First-principles data

HSE06 gives Li2CdSn [Fm-3m] (r2SCAN structure) (remark: the lattice has imaginary phonons at 295 K in one or more functionals) a product ρλ of resistivity and mean free path (constant mean free path) of 12.7 ×10⁻¹⁶ Ω m².

PW6B95-D3(BJ)//ωB97X-D3(BJ) gives the reactant complex of the gas-phase reaction HfCpCl3 + Si(OCH3)(OSiH3)3 → Hf(OSi(OSiH3)3)CpCl2 + CH3Cl (singlet; second reactant: a molecular model of a methoxy group; surface modeled: silica) (remark: not checked against measurements) an enthalpy at 298 K relative to the separated reactants of -82.1 kJ/mol.

r2SCAN-D4//ωB97X-D3(BJ) predicts that the gas-phase dissociative ionization e⁻ + MoO2Cl(NMe2) → MoOCl(NMe2)⁺ + O + 2 e⁻ (remark: not checked against measurements) has a thermochemical threshold energy at 0 K of 14.02 eV.

rev-vdW-DF2 gives the reaction SiH3F* → SiH3* + F* on Mo(111) (remark: this method missed its lab check; it probably has a faster way to split; DFT didn't follow the whole path) an activation barrier from the adsorbed reactant of 0.13 eV and an energy of the transition state relative to the gas-phase reactant of -1.35 eV.

r2SCAN predicts that P42/nmc-phase Hf0.5Zr0.5O2 whose cation sites are 3.12% Sr and whose O sites are 1.56% vacant, the vacancies compensating the dopant (clamped to the polar phase's (001) plane at -3% biaxial strain, in its own lowest orientation, one quasi-random Zr16Hf15SrO63 cell) (remark: not checked against measurements; the tetragonal cell is distorted, and is tetragonal only on average; the atoms moved further after the cell was relaxed, which leaves some stress) has a calculated band gap (counting any defect levels) of 4.51 eV.

PBEsol + non-self-consistent spin-orbit coupling on rescaled r2SCAN geometries predicts that a free-standing 0.43 nm thick (111) film of RuAl [Pm-3m] (5 atomic layers, both faces Al-terminated, 300 K, current along [1-21]) (remark: not checked against measurements; functionals differ widely on its moments) has a ballistic conductance per width (Fermi level shifted by -0.2 eV) of 4.20 G₀/nm, a ballistic conductance per width (Fermi level shifted by -0.1 eV) of 4.20 G₀/nm, a ballistic conductance per width (Fermi level shifted by +0.1 eV) of 5.08 G₀/nm and a ballistic conductance per width (Fermi level shifted by +0.2 eV) of 5.53 G₀/nm.

PBE0-D3(BJ)//ωB97X-D3(BJ) gives BH⁻ formation through loss of neutral NH2 in DEA to gaseous BH(NH2) (remark: not checked against measurements) a thermochemical threshold energy at 0 K of 4.95 eV.

HSE06 gives an interstitial Ar atom (Ar(i)) in beta-silicon nitride [P6_3/m] (in the lowest form on its migration path) (remark: not checked against measurements) a relaxation volume (charge 0) of 5.1 Å³.

ωB97M-V//ωB97X-D3(BJ) predicts that the gas-phase dissociation SiCl2(NMe3)⁺ → SiCl(NMe3)⁺ + Cl (remark: not checked against measurements) has a dissociation energy at 0 K of 2.82 eV.

r2SCAN-D4//ωB97X-D3(BJ) predicts that the gas-phase dissociative ionization e⁻ + RhH(CO)4 → Rh(CO)4⁺ + H + 2 e⁻ (remark: not checked against measurements) has a thermochemical threshold energy at 0 K of 9.77 eV.

RPBE on rescaled r2SCAN geometries predicts that a free-standing 1.14 nm thick (110) film of NiSi2 [Fm-3m] (6 atomic layers, 300 K, current along [1-10]) (remark: not checked against measurements) has a ballistic conductance per width (Fermi level shifted by -0.2 eV) of 6.10 G₀/nm, a ballistic conductance per width (Fermi level shifted by -0.1 eV) of 5.77 G₀/nm, a ballistic conductance per width (Fermi level shifted by +0.1 eV) of 5.55 G₀/nm and a ballistic conductance per width (Fermi level shifted by +0.2 eV) of 6.29 G₀/nm.

HSE06 gives Bi on C's site in 3C-SiC [F-43m] (with the pure elements as reservoirs) (remark: not checked against measurements) a formation energy with Fermi level in mid gap of 8.06 eV, a most stable charge with Fermi level in mid gap of 1 e, a formation energy with Fermi level at valence band top (charge +2) of 6.88 eV and a formation energy with Fermi level at valence band top (charge +1) of 6.94 eV.

PBEsol + Boltzmann transport gives S phase (Al2CuMg) (remark: the same calculation in r2SCAN missed its lab check) a phonon-limited resistivity at 373 K (along a) of 6.84 μΩ cm, a phonon-limited resistivity at 373 K (along b) of 10.8 μΩ cm, a phonon-limited resistivity at 373 K (along c) of 6.15 μΩ cm and a phonon-limited resistivity at 373 K (averaged over directions) of 7.46 μΩ cm.

a mean-field microkinetic model on rev-vdW-DF2 (worse than guessing on published processes) predicts that three-step thermal ALD of RhAl with RhF6, AlI3 and H2 pulses, in that order, on RhAl(110) with mixed Al–Rh termination (doses: 10 Pa for 2 s then 100 Pa for 10 s then 100 Pa for 10 s, with 5 s purges) (remark: this model missed its lab check; saturation is unsure, as dense layers rebuild the surface; by-products leave only because the model's crowding weakens their binding; self-limited growth) has a net Al growth per cycle (300 °C) of 1.9 atoms/nm² and a net Rh growth per cycle (300 °C) of 1.9 atoms/nm².

HSE06-D3//r2SCAN+rVV10 predicts that Al(NMe2)3 adsorbed on bare α-Al2O3(0001) (coverage 0.73 per nm², intact) (remark: not checked against measurements; partly dissociated, with a bond stretched by over 18%; counts from the monomer, though the vapour can be largely dimers) has an adsorption energy (negative if bound) of -6.82 eV.

ωB97M-V//ωB97X-D3(BJ) predicts that the gas-phase dissociation ZnCl(StBu)⁻ → Zn(StBu) + Cl⁻ (remark: not checked against measurements) has a dissociation energy at 0 K of 1.78 eV.

r2SCAN-D4//ωB97X-D3(BJ) predicts that the gas-phase dissociative ionization e⁻ + SnMe(NMe2)3 → Sn(NMe2)3⁺ + CH3 + 2 e⁻ (remark: not checked against measurements) has a thermochemical threshold energy at 0 K of 8.70 eV.

PBEsol gives zinc blende GaN with Ca on 16.7% of the cation sites and Zr on 16.7% of the cation sites (stress-free, one quasi-random Ga32Ca8Zr8N48 cell) (remark: not checked against measurements) a lattice constant a of 4.692 Å.

r2SCAN ΔSCF on r2SCAN+rVV10 geometries predicts that a surface Hf atom (bonded to 6 O, and to O of the adsorbate; 1.6 Å below the adsorbate-free surface's top heavy atom; one of 3 alike) beside intact adsorbed W(CO)6 on hydroxylated monoclinic HfO2(-111) surface (2.3 terminal OH/nm², 2.3 bridging OH/nm²) (coverage 0.76 per nm²) (remark: its lab check passed, but had no case like this; its calibration, in a metal, may not carry over; a bond of the surface opens; less sure for a transition metal in a compound) has a core-level Hf 4f7/2 binding energy (from the vacuum level of the adsorbate-free surface, calibrated to one measured line) of 21.41 eV.

r2SCAN+rVV10 gives a single adatom of Mo on the Ru(0001) substrate capped with one pseudomorphic Co layer (remark: this method missed its lab check on metal adatoms; the adatom is metastable, as it's lower once it enters or rearranges the surface; it's partly embedded in the top layer; the program warned about an electronic state; the added element's arrangement is assumed) an adsorption energy from the free atom (negative if bound) of -4.352 eV.

PBE0-D3(BJ) gives gaseous SrI2 a dipole moment of 0.04 D, a HOMO energy of -7.14 eV, a calculated HOMO-LUMO gap of 4.85 eV, a zero-point energy of 2.0 kJ/mol, a standard entropy at 298 K of 339 J/(mol K) and a harmonic wavenumber of the strongest infrared band of 214 cm-1.

r2SCAN+rVV10 predicts that H/Pt(111) with 11.2 H atoms nm⁻² adsorbed on the originally clean surface (0.80 nm² cell) (remark: r2SCAN+rVV10's magnetism here may be an artefact) has a mean Bader charge (added H bonded to 3 Pt, in an fcc hollow) of -0.04 e and a mean H-Pt bond length (added H bonded to 3 Pt, in an fcc hollow) of 1.845 Å.

r2SCAN gives wz-ZnO with Mg on 50% of all cation sites, ordered into alternate cation layers along c (stress-free, Zn24Mg24O48 cell) (remark: not checked against measurements) an electromechanical coupling kt² of 15.5 %.

r2SCAN+rVV10//rev-vdW-DF2 gives SiCl2CH3* → CH3* + SiCl2* on Si-terminated tetragonal WSi2(112) (remark: not checked against measurements) a reaction energy (each species adsorbed separately) of -0.30 eV.

rev-vdW-DF2 predicts that N2 adsorbed on the silicon-terminated (021) face of the C49 polymorph of TiSi2 (a axis shortest, b axis longest) (remark: this method missed its lab check) has an adsorption energy (negative if bound) of -0.41 eV and a formation energy (against NH3(g) and H2(g)) of 1.28 eV.

r2SCAN + Boltzmann transport with a constant mean free path predicts that Hf3Ni2Si3 [Cmcm] (r2SCAN structure, axes a < b < c) (remark: not checked against measurements) has a transverse orbital magnetoresistance Δρ/ρ (averaged over three axes, with field times mean free path at 100 T nm) of 1.3 %, a transverse orbital magnetoresistance Δρ/ρ (averaged over three axes, with field times mean free path at 1000 T nm) of 23 %, a longitudinal orbital magnetoresistance Δρ/ρ (averaged over three axes, with field times mean free path at 100 T nm) of 0.53 % and a longitudinal orbital magnetoresistance Δρ/ρ (averaged over three axes, with field times mean free path at 1000 T nm) of 9.9 %.

transition-state theory on optB88-vdW//r2SCAN+rVV10 gives the reaction Ru(tmm)(CO)3 → Ru(tmm)(CO)2* + CO* (Ru(tmm)(CO)3 = tricarbonyl(trimethylenemethane)ruthenium) at a full inhibitor layer of hexafluoroacetylacetone (enol) (bound by Hhfac → C5HO2F6* + ½ H2; 2.7 per nm²), less one molecule per cell, on bare Cu(111) (1.48 nm² cell, gas at 10 Pa) (remark: not checked against measurements; the inhibitors move aside, over an unknown barrier; the product can fall back, so it assumes a further step that takes 1 s; with estimated vibrations) a log10 of the net rate per site in s⁻¹, ignoring competing reactions (150 °C) of -1.2, a log10 of the net rate per site in s⁻¹, ignoring competing reactions (250 °C) of -3.5 and a log10 of the net rate per site in s⁻¹, ignoring competing reactions (350 °C) of -5.0.

r2SCAN+rVV10 predicts that the reaction B-O + NH3 → B-NH2 + H-O of one molecule with one B-O bond in BPSG with an atomic ratio B:P:Si = 3:2:14 (modeled as Si28B6P4O75) (at one 1.37 Å bond picked for a low transition state, with the attacked B bonded to 3 O, and the leaving O to 1 B and 1 Si at an angle of 144° to the bond, at the transition state) (remark: the glass is a bond-switching model; other bonds change too; the highest of 3 saddles) has a Bader charge of the attacked B of 2.38 e, a Bader charge of the leaving O of -1.59 e, a Bader charge of the molecule's N of -1.46 e and a Bader charge of the transferred H of 0.52 e.

scalar-relativistic Hartree-Fock predicts that an isolated system of one neutral gallium atom and one neutral mercury atom (lowest electronic state found, head-on collision, by centre-of-mass energy) (remark: not checked against measurements) has a distance of closest approach (at 1000 eV) of 0.677 Å and a distance of closest approach (at 3000 eV) of 0.4997 Å.

PBEsol gives vacancy-compensated Er-doped Pca2₁ Hf0.5Zr0.5O2, Er on 6.25% of cation sites and vacancies on 1.56% of O sites ((111) film at +2% biaxial strain, one quasi-random Hf15Zr15Er2O63 cell) (remark: not checked against measurements) a lattice constant a of 5.291 Å, a lattice constant b of 5.092 Å and a lattice constant c of 5.117 Å.

LAK on r2SCAN geometries predicts that a Ga atom (bonded to 4 O; 3.85 Å from the defect) at an O vacancy (charge +2; the missing O was bonded to 3 Ga; nearest metals Ga at 1.9 Å, Ga at 2.1 Å, Ga at 2.3 Å, Ga at 3.0 Å and Ga at 3.1 Å) in Ga2O3 in the amorphous state (remark: such values missed their lab check; a learned potential made the glass; includes a lasting rearrangement of the glass) has a quadrupole coupling C_Q of ⁷¹Ga of 22.1 MHz.

r2SCAN+rVV10 on rev-vdW-DF2 geometries predicts that Cd single atom on defective free-standing 1H-TaS2 monolayer with one missing Ta atom (remark: this method missed its lab check; noisy, as this method makes the sheet falsely magnetic) has a binding energy (at its deepest site, against the free atom, positive if bound) of 3.19 eV and an energy relative to an adatom on the pristine sheet (at its deepest site) of -2.57 eV.